compound, space group, theory, result
Hf₃Se₂S₄, P3m1, r2SCAN+rVV10, volume 23.3 Å³ per atom
FeRhO₃, R-3, r2SCAN+rVV10, net magnetic moment 0.00 μB per atom
KNaSO₄, P-3m1, HSE06, calculated least direct gap 7.28 eV
Ti₂RuBeP₂, Pmc2₁, r2SCAN+rVV10, volume 12.7 Å³ per atom
Zr₃NiC₄, Immm, r2SCAN, formation energy -0.51 eV per atom
Ti₂O₃, C2/m, r2SCAN+U, largest atomic moment 0.65 μB; magnetisation 0.00 T
LiLaB₂O₅, C222₁, r2SCAN, volume 11.1 Å³ per atom
monoclinic As₂S₃, -, r2SCAN, net magnetic moment 0.00 μB per atom
Cs3InAs2, Ibam, r2SCAN+rVV10, density 4.66 g/cm³; cohesive energy 2.48 eV/atom
CsFeBr4, Pnma, r2SCAN+U+rVV10, net magnetic moment 0.00 μB per atom
Cs₃MoO₃, P-1, r2SCAN, density 4.89 g/cm³; energy above competing phases 64 meV/atom; cohesive energy 3.97 eV/atom
Ag2MnF6, P42/mnm, PBE, volume 15.5 Å³ per atom